## rhombohedral Y8SbTe4Se3 [R-3m]
HSE06 results
electronic DOS in a window of about ±0.4 eV centered on the Fermi energy: 0.366 states/eV per atom

## monoclinic IrVO5 [C2/c]
PBEsol results
electronic DOS in a window of about ±0.4 eV centered on the Fermi energy: 0.476 states/eV per atom

## hexagonal Cu2Au7 [P-62m], substitutional Li on the Au site (12-fold site), 1 in 21
HSE06 results
remark: doubtful
electronic DOS in a window of about ±0.4 eV centered on the Fermi energy: 0.238 states/eV per atom

## tetragonal Ir12Hf3Sc [P4/mmm], neutral Hf vacancy (site 2 of 2), 32-atom cell
HSE06 results
electronic DOS in a window of about ±0.4 eV centered on the Fermi energy: 0.569 states/eV per atom

## tetragonal RhMnAsO [P4/nmm], neutral Rh vacancy, 32-atom cell
HSE06 results
electronic DOS in a window of about ±0.4 eV centered on the Fermi energy: 0.190 states/eV per atom
net spin magnetic moment per cell: 0.017 Bohr magnetons
highest spin moment of any atom: 4.197 Bohr magnetons

## monoclinic SnZrS2Te2 [C2/m]
rev-vdW-DF2 results
electronic DOS in a window of about ±0.4 eV centered on the Fermi energy: 0.271 states/eV per atom

## rhombohedral MoNbTi6C4 [R3m]
PBEsol results
electronic DOS in a window of about ±0.4 eV centered on the Fermi energy: 0.724 states/eV per atom

## rhombohedral TaTiC [R3m], substitutional Zr on the Ta site (site 1 of 2), 1 in 8
r²SCAN+rVV10 results
electronic DOS in a window of about ±0.4 eV centered on the Fermi energy: 0.580 states/eV per atom

## tetragonal Al3Cu2Pt3 [P4mm], neutral Cu on the Al site (next to 6 Al, 4 Cu and 2 Pt), 32-atom cell
PBEsol results
electronic DOS in a window of about ±0.4 eV centered on the Fermi energy: 0.361 states/eV per atom

## LaZnAl2Si [I4mm]
AM05 results
electronic DOS in a window of about ±0.4 eV centered on the Fermi energy: 0.454 states/eV per atom

## hexagonal CuSc4C2Sb [P-6m2], substitutional Pb on the Sb site, 1 in 4
HSE06 results
remark: doubtful: the cells may differ in a second way, such as a distortion that only some of them made, so their differences needn't come from the stated change
electronic DOS in a window of about ±0.4 eV centered on the Fermi energy: 0.413 states/eV per atom

## hexagonal Pt2Co [P-62m], substitutional Cu on the Pt site (12-fold site), 1 in 18
PBEsol results
electronic DOS in a window of about ±0.4 eV centered on the Fermi energy: 1.158 states/eV per atom
net spin magnetic moment per cell: 24.25 Bohr magnetons
highest spin moment of any atom: 2.043 Bohr magnetons